Compound	Space group	System	Functional	γ<sub>surf</sub> [J/m2]
(100)-oriented SnPd surface	Pnma	12.2 Å slab	PET-MAD-S 1.6 (machine-learned potential)	1.24